First-principles data

Within MACE-MPA-0 (machine-learned potential), Ga$_{2}$CuTe$_{4}$ (Aem2) is found to have a transverse speed of sound in a polycrystal of 1.572 km/s and an elastic Debye temperature of 167.2 K.
Within DFT (PBEsol), In$_{2}$BP$_{2}$As (Cm) is found to have a transverse speed of sound in a polycrystal of 2.880 km/s and an elastic Debye temperature of 348.1 K.
Within PET-OMAD-S (machine-learned potential), Cu3AsS4 (Pmc21) is found to have a transverse speed of sound in a polycrystal of 2.042 km/s and an elastic Debye temperature of 262.8 K. In the lab, Cu3AsS4 (phase not stated) shows a transverse speed of sound of 3.3 km/s (298 K, ultrasound).
Within DFT (r2SCAN), ordered In$_{0.8}$Al$_{0.2}$P$_{0.2}$As$_{0.8}$ (Imm2) is found to have a transverse speed of sound in a polycrystal of 2.539 km/s and an elastic Debye temperature of 281.9 K.
CuPt$_{9}$Cr$_{2}$ (I4/mmm) (I4/mmm ordering, 67% unlike pairs) was studied in MACE-MPA-0 (machine-learned potential), where its transverse speed of sound in a polycrystal equals 2.303 km/s and its elastic Debye temperature equals 311.7 K.
AlCuF$_{6}$ (P3) was studied in SevenNet-l3i5 (machine-learned potential), where its transverse speed of sound in a polycrystal equals 3.376 km/s and its elastic Debye temperature equals 484.1 K.
ordered Mg$_{0.5}$Cd$_{0.5}$S$_{0.75}$Se$_{0.25}$ (C2) was studied in PET-OMat-S (machine-learned potential), where its transverse speed of sound in a polycrystal equals 2.192 km/s and its elastic Debye temperature equals 249.2 K.
Within DFT (r2SCAN), SnMn$_{7}$ (I4/mmm) (remark: not the ground state; doubtful) is found to have a transverse speed of sound in a polycrystal of 2.632 km/s and an elastic Debye temperature of 348.2 K.
GaCuSTe (Cc) was studied in DFT (r2SCAN), where its transverse speed of sound in a polycrystal equals 2.481 km/s and its elastic Debye temperature equals 291.4 K.
CaZnAs (C2/m) was studied in DFT (r2SCAN), where its transverse speed of sound in a polycrystal equals 2.560 km/s and its elastic Debye temperature equals 300.2 K.
Within hybrid DFT (HSE06), RhIrMoAl (Pmmm) is found to have a transverse speed of sound in a polycrystal of 2.090 km/s and an elastic Debye temperature of 290.7 K.
CuTa (Cmme) (at the lattice parameters of TaAu) was studied in DFT (r2SCAN), where its transverse speed of sound in a polycrystal equals 1.199 km/s and its elastic Debye temperature equals 154.0 K.